Ni2CrO5 [Cmcm]
functional: PBE+U
cell parameter a: 3.787 Å
lattice parameter b: 9.617 Å
unit cell dimension c: 9.573 Å